First-principles data

Ba2O6SnTi in No. 123
functional: PW91
calculated lowest direct band-gap energy E_dir: 2.150 eV

GaSSbTe2, freestanding sheet
functional: LAK
calculated lowest direct band-gap energy E_dir: 0.894 eV

SiO2 in P42/mnm, on the lattice of GeO2
functional: HSEsol
calculated lowest direct band-gap energy E_dir: 4.062 eV

GeHf2O8Si in No. 35
functional: r²SCAN
calculated lowest direct band-gap energy E_dir: 3.451 eV

AgCsO in No. 139, started as I-4m2
functional: HSE06@PBE
calculated lowest direct band-gap energy E_dir: 2.904 eV

FHZn in No. 216
functional: r²SCAN
calculated lowest direct band-gap energy E_dir: 2.656 eV

Mo2S7SeW2 in No. 8, +1% uniaxial strain along [001]
functional: GFN1-xTB (tight binding)
calculated lowest direct band-gap energy E_dir: 1.750 eV

CuAu-I ordered InGaAs2 in P-4m2
functional: r²SCAN
calculated lowest direct band-gap energy E_dir: 0.311 eV
experiment: Ga0.5In0.5As (alloy, F-43m): band gap 0.72 eV (polycrystal, 300 K, direct, n = 5e16 to 2.5e18 cm-3, photoconductivity)

Lu3O7Ta in No. 20
functional: r²SCAN
calculated lowest direct band-gap energy E_dir: 3.860 eV

Tl2MoO6 in P-31m
functional: HSE06@PBE
calculated lowest direct band-gap energy E_dir: 2.735 eV

H2HgO4Sn in No. 26, +2% biaxial strain in the (001) plane
functional: PBE+D3(BJ)
calculated lowest direct band-gap energy E_dir: 0.333 eV

antimony sulfide in No. 15, at 2 GPa
functional: vdW-DF-cx
calculated lowest direct band-gap energy E_dir: 0.725 eV
experiment: Sb2S3 (Pnma) at ambient pressure: smallest direct gap 1.72 eV (single crystal, optical absorption)